Relaxed structures from a DFT study of these cases:
- trimethylgallium adsorbed on a full inhibitor layer of (dimethylamino)trimethylsilane (bound by SiMe3(NMe2) + H* → SiC3H9* + C2H7N; 2.8 per nm²) on amorphous SiO2 with 4.1 OH per nm²
- the reaction O-H* + GaMe3 → O-GaMe2* + CH4 (GaMe3 = trimethylgallium) at a full inhibitor layer of (dimethylamino)trimethylsilane (bound by SiMe3(NMe2) + H* → SiC3H9* + C2H7N; 2.8 per nm²) on amorphous SiO2 with 4.1 OH per nm²
- the reaction O-[C3H9Si]* + GaMe3 → O-GaMe2* + [C3H9Si]Me (GaMe3 = trimethylgallium) at a full inhibitor layer of (dimethylamino)trimethylsilane (bound by SiMe3(NMe2) + H* → SiC3H9* + C2H7N; 2.8 per nm²) on amorphous SiO2 with 4.1 OH per nm²
- trimethylgallium adsorbed on a full inhibitor layer of (dimethylamino)trimethylsilane (bound by SiMe3(NMe2) + H* → SiC3H9* + C2H7N; 2.8 per nm²), less one molecule per cell, on amorphous SiO2 with 4.1 OH per nm²
- the reaction O-H* + GaMe3 → O-GaMe2* + CH4 (GaMe3 = trimethylgallium) at a full inhibitor layer of (dimethylamino)trimethylsilane (bound by SiMe3(NMe2) + H* → SiC3H9* + C2H7N; 2.8 per nm²), less one molecule per cell, on amorphous SiO2 with 4.1 OH per nm²
- the reaction O-[C3H9Si]* + GaMe3 → O-GaMe2* + [C3H9Si]Me (GaMe3 = trimethylgallium) at a full inhibitor layer of (dimethylamino)trimethylsilane (bound by SiMe3(NMe2) + H* → SiC3H9* + C2H7N; 2.8 per nm²), less one molecule per cell, on amorphous SiO2 with 4.1 OH per nm²

They can include metastable forms and reference structures, such as a clean host or a free molecule. Learned potentials proposed many of the starting structures, and made any amorphous part.

A slab (C14GaH49O60Si33), relaxed in r2SCAN+rVV10 with the first 34 atoms held:
157
Lattice="12.0481 0 0 -0.1842 12.0409 0 0 0 30" pbc="T T F"
H 6.495 8.504 6
H 1.397 2.37 6.221
H 5.891 4.253 6.189
H 11.44 11.547 6.235
O 0.269 11.591 6.618
O 0.771 2.226 6.933
O 8.161 3.645 7.092
H 10.633 4.226 7.212
Si 6.606 3.958 7.436
Si 6.571 8.685 7.449
Si 0.771 0.764 7.654
O 7.192 10.182 7.744
H 2.94 4.14 7.884
Si 9.444 3.98 8.027
O 5.941 2.668 8.148
O 7.549 7.546 8.092
O 5.076 8.57 8.086
O 2.237 0.405 8.21
O 6.488 5.182 8.481
O 9.145 0.083 8.704
O 11.695 0.874 8.784
O 9.067 5.368 8.81
O 3.884 10.753 8.875
O 9.703 2.679 8.951
Si 7.654 6.183 8.968
Si 7.948 10.878 9.001
Si 3.326 0.06 9.346
Si 10.2 1.178 9.301
Si 4.285 9.267 9.312
O 8.806 9.659 9.647
O 2.968 8.441 9.835
O 6.863 11.426 10.101
O 5.329 9.28 10.562
O 2.308 11.819 10.685
Si 3.012 4.306 9.325
O 3.035 5.901 9.455
O 4.469 1.163 9.663
Si 5.353 2.518 9.652
O 4.369 3.741 9.991
O 1.792 3.62 10.144
O 7.33 6.462 10.523
Si 2.86 7.022 10.573
O 6.555 2.651 10.73
O 10.334 1.093 10.91
Si 9.204 9.49 11.218
O 1.407 6.774 11.261
O 10.677 10.061 11.495
O 11.746 3.264 11.555
O 4.135 7.037 11.589
O 9.046 3.192 11.749
Si 1.315 3.327 11.665
O 9.025 7.979 11.739
Si 7.111 11.493 11.716
Si 10.451 2.37 11.906
Si 4.993 8.395 11.921
Si 7.587 2.486 11.958
Si 7.697 7.069 11.974
Si 1.996 0.309 12.12
O 7.887 0.902 12.067
O 8.2 10.388 12.097
O 1.999 1.943 12.202
O 0.293 11.898 12.357
O 6.426 7.95 12.522
O 1.719 4.582 12.643
Si 1.17 6.121 12.733
Si 11.372 10.696 12.807
O 5.902 11.226 12.762
O 4.012 9.25 12.881
O 8.026 5.923 13.041
O 2.73 11.608 13.232
O 11.711 6.085 13.341
O 10.68 1.924 13.441
O 7.013 2.937 13.398
O 0.21 9.463 13.37
O 1.903 7.226 13.689
Si 3.36 10.286 13.938
O 10.309 11.366 13.86
H 9.799 3.89 14.238
Si 1.113 8.517 14.329
Si 5.899 11.415 14.397
Si 10.158 0.807 14.502
Si 8.48 5.693 14.592
O 6.044 0.945 14.701
H 4.002 2.839 14.704
O 8.616 1.207 14.788
Si 7.231 2.06 14.766
O 9.063 4.179 14.785
H 4.767 4.424 14.793
Si 11.295 6.487 14.886
O 9.71 6.744 14.892
O 2.279 9.499 14.862
O 4.509 10.789 14.94
H 1.85 0.9 14.96
O 7.104 10.702 15.179
O 0.046 7.846 15.348
C 4.252 3.66 15.381
H 4.782 8.083 15.429
H 1.274 2.457 15.547
O 7.299 5.929 15.611
H 4.236 6.42 15.602
H 3.314 4.084 15.749
O 10.914 0.93 15.906
C 1.594 1.46 15.862
O 11.742 5.304 15.88
H -0.036 10.307 16.002
O 6.891 2.875 16.111
C 4.638 7.273 16.147
H 9.695 9.784 16.054
H 2.51 1.561 16.44
H 8.711 8.38 16.376
C 8.953 9.377 16.746
Si 0.231 0.61 16.788
Si 5.366 3.076 16.753
Si 7.525 10.556 16.786
H 4.564 0.698 16.889
Ga 6.374 6.814 16.892
H 3.911 7.607 16.889
C 0.265 10.81 16.92
H 1.302 10.539 17.128
H 9.244 0.428 17.319
H 10.227 3.074 17.314
H 5.446 9.215 17.35
H 7.567 0.908 17.506
H 9.254 4.509 17.522
Si 11.616 5.135 17.531
C 8.263 0.08 17.63
C 4.765 1.515 17.582
H 1.549 3.613 17.603
H 9.431 9.276 17.722
H 11.688 10.408 17.721
C 6.011 10.049 17.757
H 5.326 10.9 17.779
C 10.168 4.014 17.863
H 1.975 5.302 17.891
H 10.382 7.247 17.905
H 4.903 5.201 18.007
H 3.846 1.736 18.134
C 5.524 4.311 18.149
C 1.234 4.526 18.109
H 0.063 7.496 18.138
H 5.498 1.179 18.32
H 6.565 4.6 18.293
C 11.29 6.797 18.31
C 0.014 1.218 18.534
H 11.993 2.296 18.641
C 7.323 7.033 18.582
H 8.11 6.282 18.662
H 7.777 8.015 18.673
H 8.122 11.89 18.701
H 6.277 9.82 18.792
H 10.058 3.788 18.927
H 11.164 0.776 18.973
H 0.869 0.875 19.125
H 5.192 3.87 19.093
H 1.253 4.342 19.186
H 11.15 6.689 19.389
H 6.624 6.898 19.409

A slab (C12H44O60Si33), relaxed in r2SCAN+rVV10 with the first 34 atoms held:
149
Lattice="12.0481 0 0 -0.1842 12.0409 0 0 0 27.5" pbc="T T F"
H 6.495 8.504 6
H 1.397 2.37 6.221
H 5.891 4.253 6.189
H 11.44 11.547 6.235
O 0.269 11.591 6.618
O 0.771 2.226 6.933
O 8.161 3.645 7.092
H 10.633 4.226 7.212
Si 6.606 3.958 7.436
Si 6.571 8.685 7.449
Si 0.771 0.764 7.654
O 7.192 10.182 7.743
H 2.94 4.14 7.884
Si 9.444 3.98 8.027
O 5.941 2.668 8.148
O 7.549 7.546 8.092
O 5.076 8.57 8.086
O 2.237 0.405 8.21
O 6.488 5.182 8.481
O 9.145 0.083 8.704
O 11.695 0.874 8.784
O 9.067 5.368 8.81
O 3.884 10.753 8.875
O 9.703 2.679 8.951
Si 7.654 6.183 8.968
Si 7.948 10.878 9
Si 3.326 0.06 9.347
Si 10.2 1.178 9.301
Si 4.285 9.267 9.312
O 8.806 9.659 9.647
O 2.968 8.441 9.835
O 6.863 11.426 10.101
O 5.329 9.28 10.562
O 2.308 11.819 10.685
Si 3.009 4.307 9.33
O 3.019 5.9 9.475
O 4.47 1.163 9.662
Si 5.356 2.517 9.656
O 4.369 3.74 9.99
O 1.785 3.622 10.149
O 7.353 6.454 10.531
Si 2.85 7.029 10.589
O 6.553 2.639 10.747
O 10.35 1.095 10.907
Si 9.199 9.504 11.215
O 1.406 6.781 11.301
O 10.67 10.096 11.445
O 11.76 3.263 11.608
O 4.13 7.045 11.6
Si 1.333 3.334 11.679
O 9.05 7.992 11.738
Si 7.104 11.501 11.712
O 9.058 3.185 11.751
Si 10.461 2.356 11.92
Si 5.004 8.394 11.926
Si 7.603 2.471 11.963
Si 7.73 7.073 11.976
Si 2.009 0.325 12.12
O 7.929 0.892 12.061
O 8.166 10.369 12.094
O 2.032 1.957 12.207
O 0.295 11.943 12.347
O 6.438 7.925 12.518
O 1.759 4.587 12.652
O 5.86 11.315 12.728
Si 1.202 6.12 12.779
Si 11.384 10.717 12.753
O 4.036 9.265 12.889
O 8.128 5.946 13.045
O 2.743 11.637 13.236
O 0.27 9.488 13.251
O 7.036 2.898 13.416
O 10.663 1.889 13.453
O 11.776 6.027 13.468
O 1.917 7.257 13.715
O 10.288 11.331 13.796
Si 3.379 10.313 13.935
H 10.026 3.763 14.161
Si 1.123 8.581 14.281
Si 5.909 11.402 14.375
Si 10.146 0.743 14.496
Si 8.661 5.586 14.536
H 4.087 2.965 14.671
O 9.288 4.094 14.679
O 6.074 0.91 14.8
O 8.617 1.169 14.834
Si 7.243 2.032 14.794
H 4.72 4.613 14.811
O 2.273 9.554 14.851
O 4.519 10.803 14.946
Si 11.395 6.532 14.997
O 9.794 6.667 14.99
O 7.132 10.574 14.98
H 1.753 1.315 15.152
O 0.012 8 15.301
C 4.271 3.786 15.369
O 7.441 5.637 15.584
H 9.532 8.96 15.636
H 3.3 4.12 15.741
H 1.051 2.8 15.803
O 10.911 0.769 15.886
H 7.288 4.754 15.957
H 6.4 7.754 15.993
C 1.438 1.814 16.075
O 6.914 2.958 16.085
O -0.032 5.563 16.13
H 2.911 6.458 16.238
H 0.253 10.414 16.432
C 9.239 9.508 16.53
Si 7.443 9.95 16.498
H 9.852 10.409 16.59
H 2.334 1.948 16.679
Si 5.394 3.278 16.762
C 6.308 8.506 16.778
H 5.268 8.839 16.818
Si 0.142 0.788 16.923
H 2.265 7.956 16.91
H 4.529 0.955 17.079
C 2.403 6.891 17.102
C 0.565 11.089 17.23
H 1.656 11.043 17.288
H 9.469 8.882 17.395
H 7.807 0.158 17.546
H 5.836 5.627 17.493
Si 0.8 6.029 17.516
C 4.784 1.803 17.716
H 6.542 8.012 17.726
C 7.099 11.266 17.772
H 6.031 11.479 17.84
H 1.785 3.785 17.948
C 5.639 4.67 17.975
H 3.086 6.805 17.952
H 11.597 8.107 17.997
H 0.159 10.688 18.162
H 3.898 2.086 18.291
H 10.976 2.421 18.331
H 5.542 1.481 18.434
C 11.5 1.48 18.506
C 1.191 4.509 18.507
C 11.747 7.155 18.51
H 4.73 4.776 18.574
H 6.461 4.454 18.662
H 10.767 6.703 18.686
H 7.429 10.928 18.759
H 10.773 0.765 18.902
H 0.292 4.007 18.86
H 0.214 1.639 19.271
H 1.77 4.808 19.386
H 0.149 7.367 19.484

A slab (C15GaH53O60Si33), relaxed in r2SCAN+rVV10 with the first 34 atoms held:
162
Lattice="12.0481 0 0 -0.1842 12.0409 0 0 0 30" pbc="T T F"
H 6.495 8.504 6
H 1.397 2.37 6.221
H 5.891 4.253 6.189
H 11.44 11.547 6.235
O 0.269 11.591 6.618
O 0.771 2.226 6.933
O 8.161 3.645 7.092
H 10.633 4.226 7.212
Si 6.606 3.958 7.436
Si 6.571 8.685 7.449
Si 0.771 0.764 7.654
O 7.192 10.182 7.744
H 2.94 4.14 7.884
Si 9.444 3.98 8.027
O 5.941 2.668 8.148
O 7.549 7.546 8.092
O 5.076 8.57 8.086
O 2.237 0.405 8.21
O 6.488 5.182 8.481
O 9.145 0.083 8.704
O 11.695 0.874 8.784
O 9.067 5.368 8.81
O 3.884 10.753 8.875
O 9.703 2.679 8.951
Si 7.654 6.183 8.968
Si 7.948 10.878 9.001
Si 3.326 0.06 9.346
Si 10.2 1.178 9.301
Si 4.285 9.267 9.312
O 8.806 9.659 9.647
O 2.968 8.441 9.835
O 6.863 11.426 10.101
O 5.329 9.28 10.562
O 2.308 11.819 10.685
Si 3.002 4.312 9.33
O 3.017 5.904 9.493
O 4.473 1.162 9.664
Si 5.356 2.521 9.662
O 4.359 3.738 9.987
O 1.77 3.635 10.143
O 7.338 6.455 10.527
Si 2.846 7.036 10.602
O 6.533 2.667 10.777
O 10.355 1.084 10.898
Si 9.195 9.492 11.217
O 1.404 6.797 11.32
O 10.671 10.061 11.455
O 11.735 3.284 11.595
O 4.116 7.066 11.623
O 9.063 3.179 11.749
Si 1.307 3.343 11.668
O 9.037 7.979 11.738
Si 7.112 11.5 11.723
Si 10.46 2.341 11.912
Si 4.994 8.414 11.934
O 7.944 0.894 11.996
Si 7.61 2.467 11.971
Si 7.708 7.072 11.972
Si 1.989 0.339 12.101
O 8.183 10.373 12.105
O 2.002 1.966 12.193
O 0.281 11.931 12.278
O 6.434 7.951 12.507
O 1.726 4.585 12.657
Si 11.454 10.664 12.725
Si 1.184 6.119 12.787
O 5.925 11.333 12.818
O 4.045 9.307 12.897
O 8.054 5.941 13.051
O 0.403 9.45 13.125
O 2.698 11.65 13.23
O 10.731 1.808 13.405
O 11.74 6.059 13.445
O 7.102 2.831 13.465
O 1.923 7.21 13.757
Si 3.355 10.346 13.932
O 10.467 11.234 13.896
H 10.301 4.123 13.951
Si 1.15 8.569 14.254
Si 10.256 0.683 14.47
O 9.515 4.172 14.502
Si 8.668 5.568 14.51
Si 5.902 11.405 14.473
O 8.678 0.929 14.69
Si 7.39 1.931 14.811
O 6.148 0.901 14.941
O 9.721 6.749 14.937
H 6.08 7.494 14.898
O 2.277 9.548 14.857
Si 11.322 6.604 14.955
O 4.446 10.896 14.956
H 2.029 0.92 15.249
O -0.042 8.068 15.227
O 6.972 10.461 15.205
O 7.517 5.428 15.615
H 4.681 8.261 15.668
C 5.712 7.935 15.822
O 10.966 0.937 15.887
H 1.509 2.467 15.913
H 7.353 4.486 15.858
O 7.484 2.848 16.116
O 11.914 5.648 16.113
C 1.707 1.421 16.165
H 9.112 8.745 16.158
H -0.144 10.292 16.166
H 2.814 6.394 16.281
Si 6.737 9.355 16.443
H 5.696 7.137 16.569
Si 0.2 0.612 16.893
H 2.552 1.396 16.857
H 2.227 7.949 16.871
H 4.767 2.935 17.024
C 8.443 8.88 17.008
C 2.311 6.889 17.115
C 0.176 10.81 17.07
H 5.197 4.636 17.15
H 3.509 4.149 17.263
H 1.199 10.498 17.29
H 10.322 4.315 17.392
H 9.14 0.018 17.471
Ga 8.617 2.489 17.543
C 4.525 3.867 17.543
Si 0.665 6.111 17.517
H 5.048 10.847 17.529
H 8.43 7.942 17.568
H 8.861 9.656 17.655
H 7.43 0.315 17.776
H 8.766 4.963 17.893
H 11.355 8.153 17.867
C 5.773 10.105 17.87
H 11.581 10.458 17.88
C 8.44 0.627 18.041
H 1.34 3.749 17.956
H 2.975 6.811 17.98
C 9.47 4.144 18.052
H 5.204 9.307 18.357
H 11.458 2.326 18.527
C 0.958 4.588 18.54
C 11.625 7.284 18.467
C 11.821 1.301 18.57
H 6.411 10.563 18.627
H 10.703 6.791 18.784
H 11.058 0.684 19.05
H 8.6 0.46 19.106
H 9.805 4.138 19.089
H 0.054 4.264 19.051
H 0.656 1.293 19.216
H 6.625 2.118 19.259
H 1.7 4.818 19.307
Si 4.719 3.681 19.391
H 7.195 3.808 19.39
H 0.092 7.643 19.362
H 3.713 1.428 19.59
C 6.46 3.083 19.748
H 2.496 2.665 19.914
H 5.198 6.067 19.858
C 3.54 2.394 20.073
H 3.494 5.738 20.156
C 4.5 5.328 20.262
H 6.644 2.937 20.815
H 3.69 2.255 21.146
H 4.703 5.233 21.332

A slab (C11GaH41O60Si32), relaxed in r2SCAN+rVV10 with the first 34 atoms held:
145
Lattice="12.0481 0 0 -0.1842 12.0409 0 0 0 30" pbc="T T F"
H 6.495 8.504 6
H 1.397 2.37 6.221
H 5.891 4.253 6.189
H 11.44 11.547 6.235
O 0.269 11.591 6.618
O 0.771 2.226 6.933
O 8.161 3.645 7.092
H 10.633 4.226 7.212
Si 6.606 3.958 7.436
Si 6.571 8.685 7.449
Si 0.771 0.764 7.654
O 7.192 10.182 7.744
H 2.94 4.14 7.884
Si 9.444 3.98 8.027
O 5.941 2.668 8.148
O 7.549 7.546 8.092
O 5.076 8.57 8.086
O 2.237 0.405 8.21
O 6.488 5.182 8.481
O 9.145 0.083 8.704
O 11.695 0.874 8.784
O 9.067 5.368 8.81
O 3.884 10.753 8.875
O 9.703 2.679 8.951
Si 7.654 6.183 8.968
Si 7.948 10.878 9.001
Si 3.326 0.06 9.346
Si 10.2 1.178 9.301
Si 4.285 9.267 9.312
O 8.806 9.659 9.647
O 2.968 8.441 9.835
O 6.863 11.426 10.101
O 5.329 9.28 10.562
O 2.308 11.819 10.685
Si 2.999 4.309 9.33
O 3.012 5.902 9.49
O 4.473 1.163 9.664
Si 5.355 2.522 9.66
O 4.357 3.738 9.988
O 1.769 3.629 10.144
O 7.345 6.452 10.528
Si 2.847 7.035 10.599
O 6.538 2.672 10.767
O 10.36 1.086 10.899
Si 9.197 9.498 11.217
O 1.406 6.794 11.32
O 10.671 10.073 11.459
O 11.741 3.279 11.611
O 4.121 7.062 11.617
Si 1.314 3.338 11.672
O 9.044 7.984 11.734
Si 7.11 11.504 11.722
O 9.068 3.179 11.751
Si 10.462 2.338 11.92
Si 5 8.408 11.932
O 7.943 0.899 11.993
Si 7.61 2.472 11.964
Si 7.72 7.072 11.971
Si 1.996 0.332 12.107
O 8.18 10.376 12.105
O 2.008 1.96 12.196
O 0.289 11.923 12.302
O 6.44 7.944 12.503
O 1.742 4.583 12.654
Si 11.444 10.665 12.741
Si 1.196 6.116 12.788
O 5.919 11.34 12.812
O 4.052 9.296 12.9
O 8.086 5.947 13.049
O 0.371 9.44 13.159
O 2.714 11.642 13.227
O 10.721 1.804 13.416
O 7.085 2.847 13.449
O 11.759 6.044 13.462
O 1.934 7.215 13.75
Si 3.365 10.337 13.935
O 10.444 11.24 13.899
H 10.304 4.092 13.988
Si 1.153 8.563 14.267
Si 10.219 0.684 14.476
O 9.504 4.156 14.516
Si 8.684 5.568 14.513
Si 5.9 11.421 14.466
O 8.643 0.948 14.679
Si 7.359 1.951 14.799
O 6.117 0.922 14.923
H 6.129 7.537 14.887
O 2.28 9.548 14.857
Si 11.352 6.577 14.978
O 9.752 6.727 14.96
O 4.458 10.882 14.959
H 1.917 0.89 15.201
O 6.998 10.503 15.189
O -0.01 8.037 15.262
O 7.518 5.458 15.604
H 4.752 8.29 15.707
H 7.313 4.523 15.833
C 5.788 7.965 15.828
O 10.887 0.92 15.918
H 1.424 2.451 15.851
C 1.629 1.411 16.117
O 7.44 2.879 16.098
O 11.946 5.605 16.124
H 9.182 8.781 16.079
H 2.909 6.23 16.239
H 11.875 10.284 16.186
Si 6.813 9.391 16.429
H 5.797 7.159 16.563
H 2.501 1.392 16.777
H 2.363 7.823 16.766
Si 0.144 0.61 16.897
C 8.546 8.961 16.945
C 2.418 6.771 17.05
C 0.15 10.811 17.085
H 1.181 10.517 17.292
H 10.134 4.51 17.419
Si 0.767 6.032 17.499
H 8.981 9.781 17.523
H 8.69 0.108 17.57
Ga 8.511 2.612 17.579
H 8.571 8.062 17.566
H 5.158 10.881 17.565
H 1.525 3.694 17.905
H 3.077 6.712 17.922
H 11.521 8.104 17.907
C 5.878 10.124 17.882
H 11.571 10.45 17.904
C 9.332 4.274 18.12
H 8.595 5.075 18.052
H 7.148 0.642 18.234
C 8.223 0.824 18.248
H 5.309 9.325 18.366
H 11.338 2.326 18.478
C 1.085 4.498 18.497
C 11.784 7.221 18.493
C 11.757 1.323 18.562
H 6.536 10.563 18.631
H 10.858 6.75 18.83
H 0.177 4.121 18.965
H 11.023 0.685 19.058
H 9.737 4.225 19.131
H 0.586 1.39 19.211
H 8.603 0.67 19.256
H 1.788 4.741 19.298
H 0.283 7.559 19.378

A slab (C12GaH45O60Si32), relaxed in r2SCAN+rVV10 with the first 34 atoms held:
150
Lattice="12.0481 0 0 -0.1842 12.0409 0 0 0 30" pbc="T T F"
H 6.495 8.504 6
H 1.397 2.37 6.221
H 5.891 4.253 6.189
H 11.44 11.547 6.235
O 0.269 11.591 6.618
O 0.771 2.226 6.933
O 8.161 3.645 7.092
H 10.633 4.226 7.212
Si 6.606 3.958 7.436
Si 6.571 8.685 7.449
Si 0.771 0.764 7.654
O 7.192 10.182 7.744
H 2.94 4.14 7.884
Si 9.444 3.98 8.027
O 5.941 2.668 8.148
O 7.549 7.546 8.092
O 5.076 8.57 8.086
O 2.237 0.405 8.21
O 6.488 5.182 8.481
O 9.145 0.083 8.704
O 11.695 0.874 8.784
O 9.067 5.368 8.81
O 3.884 10.753 8.875
O 9.703 2.679 8.951
Si 7.654 6.183 8.968
Si 7.948 10.878 9.001
Si 3.326 0.06 9.346
Si 10.2 1.178 9.301
Si 4.285 9.267 9.312
O 8.806 9.659 9.647
O 2.968 8.441 9.835
O 6.863 11.426 10.101
O 5.329 9.28 10.562
O 2.308 11.819 10.685
Si 3.01 4.3 9.329
O 3.028 5.896 9.455
O 4.472 1.161 9.662
Si 5.358 2.516 9.657
O 4.373 3.741 9.99
O 1.795 3.611 10.154
O 7.286 6.457 10.511
Si 2.856 7.019 10.572
O 6.547 2.644 10.756
O 10.338 1.097 10.908
Si 9.204 9.487 11.218
O 1.412 6.772 11.272
O 10.677 10.031 11.529
O 11.741 3.262 11.567
O 4.139 7.035 11.581
Si 1.308 3.316 11.674
O 9.009 7.964 11.701
Si 7.107 11.484 11.72
O 9.049 3.182 11.761
Si 10.454 2.36 11.932
Si 7.674 7.078 11.936
Si 4.977 8.4 11.917
Si 7.601 2.468 11.969
Si 1.996 0.291 12.128
O 7.902 0.884 12.065
O 8.187 10.367 12.097
O 1.979 1.925 12.207
O 0.31 11.837 12.378
O 6.415 7.959 12.528
O 1.715 4.574 12.65
Si 1.184 6.117 12.747
Si 11.382 10.65 12.848
O 5.902 11.244 12.779
O 4.01 9.247 12.887
O 7.985 5.94 13.027
O 2.749 11.599 13.23
O 10.699 1.863 13.439
O 7.059 2.884 13.437
O 11.726 6.108 13.357
O 0.194 9.396 13.414
O 1.942 7.209 13.696
O 10.336 11.322 13.91
Si 3.363 10.282 13.953
Si 1.146 8.482 14.36
Si 5.918 11.35 14.426
Si 10.202 0.776 14.534
Si 8.334 6.156 14.603
O 9.688 7.055 14.685
O 6.075 0.873 14.819
O 8.647 1.158 14.812
Si 7.251 1.973 14.784
H 4.17 3.183 14.797
H 4.934 4.78 14.8
Si 11.216 6.581 14.847
H 6.596 7.517 14.795
H 1.753 0.932 14.851
O 2.29 9.489 14.878
O 4.512 10.763 14.956
O 7.107 10.542 15.133
O 7.084 6.884 15.333
C 4.465 4.022 15.433
O 8.739 4.793 15.364
O 0.127 7.771 15.407
H 1.48 2.473 15.653
H 8.074 4.171 15.738
C 1.667 1.41 15.826
O 10.946 0.94 15.936
H 3.552 4.452 15.855
H 10.491 4.818 15.906
O 11.312 5.354 15.927
O 7.041 2.942 16.064
H 9.715 9.578 16.082
H -0.025 10.319 16.094
H 2.636 1.312 16.317
Si 0.285 0.646 16.806
Si 5.605 3.485 16.801
H 8.837 8.225 16.791
Si 7.444 10.271 16.762
C 9.012 9.296 16.868
H 5.737 8.469 16.957
C 0.287 10.847 16.995
H 4.72 1.195 17.211
H 1.319 10.565 17.211
H 8.783 0.362 17.354
H 1.671 3.878 17.405
H 6.551 5.709 17.378
H 7.033 0.537 17.514
C 6.001 9.367 17.519
H 2.155 5.566 17.645
H 5.115 10.002 17.579
H 10.107 3.319 17.729
C 7.682 11.89 17.653
C 4.874 2.099 17.804
H 9.495 9.486 17.829
H 11.71 10.477 17.81
C 6.097 4.878 17.919
C 1.537 4.755 18.04
H -0.085 7.936 18.046
H 3.903 2.42 18.193
Ga 11.709 5.36 18.152
H 9.236 4.748 18.312
C 10.152 4.163 18.423
H 5.208 5.26 18.428
C 0.126 1.385 18.499
H 0.132 2.473 18.5
H 6.258 9.052 18.534
H 5.508 1.849 18.657
H 6.797 4.533 18.683
C 11.447 7.232 18.699
H 10.393 7.507 18.743
H 7.753 11.681 18.725
H 11.255 1.05 18.984
H 1.921 4.507 19.034
H 0.966 1.043 19.111
H 10.151 3.743 19.432
H 11.861 7.357 19.704

A slab (C12GaH45O60Si32), relaxed in r2SCAN+rVV10 with the first 34 atoms held:
150
Lattice="12.0481 0 0 -0.1842 12.0409 0 0 0 30" pbc="T T F"
H 6.495 8.504 6
H 1.397 2.37 6.221
H 5.891 4.253 6.189
H 11.44 11.547 6.235
O 0.269 11.591 6.618
O 0.771 2.226 6.933
O 8.161 3.645 7.092
H 10.633 4.226 7.212
Si 6.606 3.958 7.436
Si 6.571 8.685 7.449
Si 0.771 0.764 7.654
O 7.192 10.182 7.744
H 2.94 4.14 7.884
Si 9.444 3.98 8.027
O 5.941 2.668 8.148
O 7.549 7.546 8.092
O 5.076 8.57 8.086
O 2.237 0.405 8.21
O 6.488 5.182 8.481
O 9.145 0.083 8.704
O 11.695 0.874 8.784
O 9.067 5.368 8.81
O 3.884 10.753 8.875
O 9.703 2.679 8.951
Si 7.654 6.183 8.968
Si 7.948 10.878 9.001
Si 3.326 0.06 9.346
Si 10.2 1.178 9.301
Si 4.285 9.267 9.312
O 8.806 9.659 9.647
O 2.968 8.441 9.835
O 6.863 11.426 10.101
O 5.329 9.28 10.562
O 2.308 11.819 10.685
Si 3.008 4.302 9.329
O 3.019 5.898 9.465
O 4.471 1.163 9.662
Si 5.356 2.518 9.657
O 4.372 3.744 9.989
O 1.794 3.61 10.152
O 7.293 6.453 10.516
Si 2.849 7.023 10.58
O 6.547 2.649 10.753
O 10.342 1.1 10.907
Si 9.212 9.485 11.212
O 1.407 6.777 11.288
O 10.693 10.019 11.497
O 11.745 3.269 11.572
O 4.133 7.04 11.588
Si 1.312 3.321 11.675
O 9.012 7.966 11.703
Si 7.117 11.485 11.718
O 9.053 3.187 11.754
Si 10.457 2.364 11.928
Si 7.677 7.079 11.941
Si 4.977 8.403 11.917
Si 7.606 2.472 11.961
Si 2 0.298 12.129
O 7.907 0.889 12.056
O 8.201 10.373 12.092
O 1.986 1.932 12.208
O 0.31 11.851 12.364
O 6.414 7.958 12.528
O 1.728 4.575 12.649
Si 1.193 6.115 12.764
Si 11.392 10.647 12.815
O 5.919 11.243 12.784
O 4.009 9.265 12.874
O 7.998 5.952 13.043
O 2.744 11.624 13.252
O 10.698 1.859 13.434
O 7.067 2.888 13.431
O 11.747 6.088 13.407
O 0.232 9.409 13.371
O 1.954 7.213 13.704
Si 3.375 10.299 13.949
O 10.316 11.302 13.851
Si 1.162 8.503 14.342
Si 5.932 11.355 14.43
Si 10.196 0.746 14.5
Si 8.358 6.173 14.616
H 4.277 3.411 14.703
O 9.708 7.076 14.7
O 6.074 0.881 14.813
O 8.646 1.142 14.792
Si 7.258 1.972 14.774
H 5.122 4.963 14.793
H 6.626 7.546 14.814
Si 11.237 6.614 14.881
O 2.307 9.498 14.871
H 1.613 1.836 14.982
O 4.527 10.761 14.956
O 7.123 10.555 15.144
O 7.115 6.911 15.349
C 4.588 4.212 15.38
O 8.771 4.817 15.387
O 0.131 7.833 15.395
H 8.105 4.177 15.725
H 0.823 3.213 15.764
H 3.68 4.677 15.773
O 10.947 0.841 15.895
C 1.327 2.26 15.949
O 11.357 5.458 16.035
O 7.063 2.946 16.055
H 10.545 4.915 16.063
H 1.275 11.074 16.178
H 9.887 10.029 16.25
H 2.246 2.475 16.495
H 9.131 8.473 16.598
Si 5.644 3.564 16.769
Si 7.49 10.324 16.773
Si 0.227 1.067 16.861
C 9.153 9.523 16.882
H 4.48 1.382 17.078
H 6.041 8.32 17.061
C 0.883 11.476 17.111
H 8.586 0.535 17.347
H 6.695 5.717 17.421
H 6.827 0.502 17.526
H 2.1 5.084 17.533
C 6.148 9.291 17.545
H 5.184 9.802 17.509
H 0.204 10.731 17.536
C 4.771 2.222 17.711
C 7.555 11.962 17.659
H 1.729 11.577 17.797
C 6.212 4.886 17.935
H 11.348 8.319 17.889
H 9.504 9.585 17.916
H 9.725 4.25 18.146
H 3.863 2.649 18.15
H 1.021 8.077 18.202
Ga 11.832 5.807 18.309
H 11.171 2.655 18.439
H 1.371 3.713 18.384
C 1.474 4.796 18.383
C 11.635 1.671 18.496
H 5.381 1.846 18.534
H 5.349 5.287 18.475
C 0.016 7.755 18.483
H 6.389 9.107 18.596
H 6.911 4.484 18.671
H 9.296 5.869 18.696
H 7.661 11.768 18.731
C 10.051 5.083 18.775
H 10.888 0.965 18.868
H 0.386 1.724 19.239
H 2.01 5.091 19.291
H 11.907 8.024 19.533
H 10.042 4.719 19.806
